Calculated properties

Formula & Symmetry & Case & Method & Remark & Defect formation enthalpy ΔH_f [eV] \\
\hline
orthorhombic V3GaN & Cmcm & neutral vanadium monovacancy (v_V) (site 1 of 2), 30-atom supercell, elemental reference states & PET-OMAD-S (machine-learned potential) & - & 2.18 \\
tetragonal KNaMg2P2 & P4mm & neutral K-on-Na antisite (K_Na), 24-atom supercell, elemental reference states & PBEsol+D3(BJ) & doubtful: it includes the strain energy of another functional's geometry & -0.45 \\
hexagonal ScRh6As4 & P-6m2 & neutral As monovacancy (V_As) (6-fold site), 33-atom supercell, elemental reference states & HSE & doubtful: it includes the strain energy of another functional's geometry & 2.72 \\
rhombohedral HfTa2Nb2C5 & R-3m & neutral Hf monovacancy (V_Hf), 40-atom supercell, elemental reference states & PET-OMat-S (machine-learned potential) & - & 6.13 \\
orthorhombic ZrSnS3Se & Imm2 & neutral Se monovacancy (V_Se), 24-atom supercell, elemental reference states & HSE & doubtful: it includes the strain energy of another functional's geometry & 2.01 \\
MnFeNi14 & P4/mmm & neutral Mn-on-Ni antisite (site 2 of 5), 32-atom cell, from the pure elements & MACE-MPA-0 (machine-learned potential) & - & -0.54 \\
tetragonal VPd6Sb & P4/mmm & neutral Sb-on-vanadium antisite (Sb_V), 32-atom supercell, elemental reference states & r2SCAN+D3(BJ)-ATM & doubtful: it includes the strain energy of another functional's geometry & -0.45 \\
ZnVAlO4 & Imma & neutral V-on-Al antisite, 28-atom cell, from the pure elements & GGA-PBEsol & - & 1.85 \\
trigonal Mg3PdGa2Al3 & P31m & neutral Mg monovacancy (V_Mg), 27-atom supercell, elemental reference states & MACE-MPA-0 (machine-learned potential) & - & 1.20 \\
trigonal Au2In6Sn & P-3m1 & neutral Sn monovacancy (V_Sn), 36-atom supercell, elemental reference states & r²SCAN & doubtful & 0.57 \\
monoclinic ScHf5N6 & C2/m & neutral Hf monovacancy (V_Hf) (site 3 of 3), 36-atom supercell, elemental reference states & PET-OMat-S (machine-learned potential) & - & 2.18 \\
monoclinic CsAgSiAs2 & C2/m & neutral As monovacancy (V_As), 30-atom supercell, elemental reference states & HSE & doubtful: it includes the strain energy of another functional's geometry & 2.43 \\
BaSrPdAg & F-43m & neutral Ag vacancy, 32-atom cell, from the pure elements & SOGGA & - & 0.24 \\
tetragonal YScIn2N4 & I4/mmm & neutral F interstitial (F_i), 32-atom supercell, elemental reference states & SevenNet-l3i5 (machine-learned potential) & - & -0.89 \\
monoclinic Sn5Ge6C & Cm & neutral C self-interstitial (C_i), 36-atom supercell, elemental reference states & MACE-MPA-0 (machine-learned potential) & - & 1.04 \\
SrNiGa3 & I4mm & neutral B interstitial, 25-atom cell, from the pure elements & SevenNet-l3i5 (machine-learned potential) & - & 1.84 \\
willemite-type Zn2GeO4 & - & neutral Ge monovacancy (V_Ge), 42-atom supercell, elemental reference states & r2SCAN+D3(BJ) & - & 10.27 \\
Zr2TiGeO8 & C222 & neutral Ti interstitial, 48-atom cell, from the pure elements & HSE & doubtful: it includes the strain energy of another functional's geometry & 0.59 \\
WMo3 & Pm-3n & neutral Mo vacancy, 32-atom cell, W-rich & r²SCAN & - & 3.76 \\
orthorhombic GaAl2BAs4 & Pmm2 & neutral B-on-Ga antisite (B_Ga), 64-atom supercell, elemental reference states & r2SCAN+D4 & doubtful: it includes the strain energy of another functional's geometry & 1.78 \\
Mo5Ge3C & P63/mcm & neutral Ge vacancy, 36-atom cell, from the pure elements & HSE & doubtful: it includes the strain energy of another functional's geometry & 3.00 \\
Mg3ZnIn2 & P4/mmm & neutral Mg-on-In antisite, 24-atom cell, from the pure elements & r²SCAN & - & 0.09 \\
hexagonal CaAuAs & P63mc & neutral Au monovacancy (V_Au), 24-atom supercell, elemental reference states & HSE & doubtful: it includes the strain energy of another functional's geometry & 0.26 \\
CaPtAuAl2 & P4/nmm & neutral Al vacancy (5-fold site), 30-atom cell, from the pure elements & GGA-PBEsol & - & 1.54 \\